| Crystal | Symmetry | Method | Remark | Energy of mixing from Ba2CaHf3O9 and Ba2CaZr3O9 in the Amm2 structure [meV/atom] |
|---|---|---|---|---|
| Ba2CaHfZr2O9 | Amm2 | r2SCAN | doubtful: it includes the strain energy of another functional's geometry | -0.31 |